{"compound": "orthorhombic CHf2Ni(001) surface", "space_group": "#63", "system": "8.4 Å thick", "method": "BLYP", "remark": "doubtful: it includes the strain energy of another functional's geometry", "surface energy [J/m2]": 2.1}